First-principles data

## the gas-phase insertion TiBr4 + GeH2 → Ti(GeH2Br)Br3
ωB97X-D3(BJ) results
remark: the bond is only partly broken in the product
Hirshfeld charge on the Ti in the product: 0.21 e
Hirshfeld charge on the Ge in the product: 0.24 e